First-principles data

| compound | space group | case | expt. | functional | remark | result |
|---|---|---|---|---|---|---|
| SiO2 | C2 | V substituting for Si (site 4 of 4), 12.5% V | - | TM | - | total spin magnetic moment of the cell 1 μB; maximum site-projected spin moment 0.910 μB |
| Hf₂Co₃Si₄ | P2₁/c, no. 14 | - | - | PBEsol | - | cell volume per atom 13 Å³/atom |
| Mg₂Y₃CrS₈ | R3̄m, no. 166 | neutral vacant S site (next to 1 Mg and 3 Y), 28-atom cell | - | PBEsol | - | total spin magnetic moment of the cell 6 μB; maximum site-projected spin moment 2.820 μB |
| ZnNbF₆ | R3̄, no. 148 | - | - | PET-MAD-S 1.6 (machine-learned potential) | - | G_VRH 24.72 GPa; Hill-averaged Young's modulus 56.57 GPa; elastic modulus C11 51.30 GPa; elastic modulus C12 -5.86 GPa; elastic modulus C13 26.05 GPa; elastic modulus C33 79.43 GPa |
| ScCuGa₂ | Cmcm, no. 63 | Pt substituting for Cu, 1 in 8 | - | HSE06 | doubtful: it includes the strain energy of another functional's geometry | substitution energy E_sub -2.1 eV |
| TiNbPdZn | P4mm | neutral Pd-on-Nb antisite, 32-atom cell | - | r²SCAN+D3(BJ) | doubtful: the average over energy may be far from the value at the Fermi level itself, and can even change the other way | DOS within ~0.4 eV of EF 0.725 states/eV per atom |
| La2PtN2 | I4/mmm | - | - | optB88-vdW | doubtful: it includes the strain energy of another functional's geometry | enthalpy of formation -1.4 eV atom⁻¹ |
| LuH₂Br | - | neutral vacant Br site in a sheet, 32-atom cell, from the pure elements | - | PBEsol | - | ΔEf 3.7 eV |
| InGaAs₂ | Pmm2, no. 25 | neutral As-on-Ga antisite defect (site 1 of 2), 24-atom cell, from the pure elements | - | r²SCAN+D3(BJ)-ATM | - | ΔEf 2.3 eV |
| RhTaO₄ | P2/c, no. 13 | - | - | PBEsol | - | enthalpy of formation -2.0 eV atom⁻¹ |
| shcherbinaite (V₂O₅) | - | Cu substituting for vanadium, 1 in 8 | - | PBEsol+U | - | total spin magnetic moment of the cell 2 μB; maximum site-projected spin moment 1.569 μB |
| Nb2AlC MAX phase | P63/mmc | Ca substituting for Nb, 1 in 16 | - | r2SCAN | - | lattice parameter a 3.125 angstrom; c-axis lattice parameter 14.05 angstrom; mean dopant-site bond length (CN = 3) 2.389 angstrom; change in cell volume per atom 2.041 % |
| Zn₅STe₄ | Imm2, no. 44 | (1 0 0)-oriented surface, 8.4 Å film | - | PBEsol | - | VBM depth below vacuum 5.3 eV |
| RhNi₃Al₄ | P4/mmm, no. 123 | (1 1 0)-oriented surface, 10.2 Å film | - | r²SCAN+rVV10 | - | surface energy γ 2.0 J/m2 |
| Ti₃Fe₄Ga | P4/mmm, no. 123 | - | - | MACE-MPA-0 (machine-learned potential) | - | elastic modulus C44 99.27 GPa; Poisson's ratio from the Hill-averaged bulk and shear moduli 0.250; polycrystalline longitudinal sound velocity 6.534 km/s; shear sound speed (polycrystalline) 3.771 km/s; ΘD (elastic) 534.1 K |
| HfTa₂NbN₄ | P3m1, no. 156 | (112̄0)-oriented surface, 6.0 Å film | - | LDA | - | work function 3.8 eV |
| SrPtO3 | R-3 | - | - | MS1 | doubtful: it includes the strain energy of another functional's geometry | enthalpy of formation -1.5 eV atom⁻¹ |
| RhPt₂Zn | Cmmm, no. 65 | Co substituting for Rh, 1 in 8 | - | r2SCAN | - | DOS within ~0.4 eV of EF 0.699 states/eV per atom; spin polarization P close to the Fermi level -3.90 %; total spin magnetic moment of the cell 1.478 μB; maximum site-projected spin moment 2.155 μB |
| RuCu | - | (112̄0)-oriented slab, about 8 Å thick, with Mn for the outermost Ru | - | LDA | - | DOS within ~0.2 eV of EF 0.968 states/eV per atom; spin polarization P close to the Fermi level 24.02 %; maximum site-projected spin moment 3.918 μB |
| As₄Se₃ | R3̄m, no. 166 | Pb substituting for As (3-fold site), 1 in 28 | - | HSE06+D3(BJ) | doubtful: it includes the strain energy of another functional's geometry | substitution energy E_sub 0.3 eV |
| CsK₄CuO₂Se | P4/mmm, no. 123 | Cd substituting for Cu, 1 in 4 | - | optPBE-vdW | doubtful: the moment doesn't fit the electron count, so bands are partly filled on this k-mesh | theoretical widest band gap in the vicinity of the Fermi level 0.593 eV; theoretical E_gap (HOMO-LUMO) 0.000 eV |
| Cu2CdSiS4 | Pmn21 | Ti substituting for Cd, 1 in 4 | undoped Cu2CdSiS4 (wurtz-stannite, Pmn21): band gap 2.45 eV (300 K, indirect) | HSE06 | - | theoretical widest band gap in the vicinity of the Fermi level 1.780 eV; theoretical E_gap (HOMO-LUMO) 1.780 eV; total spin magnetic moment of the cell 2 μB; maximum site-projected spin moment 1.576 μB |
| SbSe₂ | - | Bi substituting for Se (3-fold site) in a sheet, 1 in 48 | - | mBEEF | - | theoretical widest band gap in the vicinity of the Fermi level 1.011 eV; theoretical E_gap (HOMO-LUMO) 0.146 eV |
| HfCu2 | P6/mmm | (10-11) surface, 15.6 Å film | - | HSE06 | - | work function 4.1 eV |